DFT results

r2SCAN+rVV10 predicts that pseudomorphic Ni/Ir(110) (3 monolayers) (remark: two layers have merged into one denser, buckled layer) has a surface work function of 4.89 eV, a nearest-neighbour distance between first-layer atoms and substrate Ir atoms of 2.47 Å, a Bader charge q per atom, first atomic layer of 0.15 e, an absolute Hirshfeld spin moment per atom of the top layer of 0.93 μ_B and a top-layer d-band centroid relative to the Fermi energy of -1.78 eV.

DFT-r2SCAN predicts that a freestanding NW (wire axis ∥ [111], D = 0.56 nm) of metallic silver in Fm-3m (10 atoms in one repeat length) (remark: this method missed its lab check on elements' work functions; partly reconstructed from the ideal cut; may not be converged in k-points) has a Φ of 4.15 eV.

r2SCAN+rVV10 gives pseudomorphic Re/Ag(110) (3 monolayers) a surface work function of 4.42 eV, a nearest-neighbour distance between first-layer atoms and substrate Ag atoms of 2.92 Å, a Bader charge q per atom, first atomic layer of 0.15 e, an absolute Hirshfeld spin moment per atom of the top layer of 0.00 μ_B and a top-layer d-band centroid relative to the Fermi energy of -0.97 eV.

rev-vdW-DF2 gives an adlayer of N(CH3)2 on Si-terminated C54-TiSi2(111) (1.36 nm² cell) (remark: the surface itself rearranges; may be far too high, as forms that rebuild the surface were set aside) a φ (coverage 8.8 nm⁻²) of 3.05 eV and a mean Bader charge per adsorbate at 8.8 per nm² of -0.79 e.